First-principles data

## orthorhombic Ga₃Al₂B₃P₈ (P222, no. 16)
r2SCAN meta-GGA results
cell length a: 5.064 angstrom
lattice parameter b: 5.092 angstrom
c-axis lattice parameter: 10.44 angstrom
ρ: 3.353 g/cm^3
mean NN distance: 2.132 angstrom
mean interatomic distance between gallium and its 4 nearest neighbouring atoms: 2.325 angstrom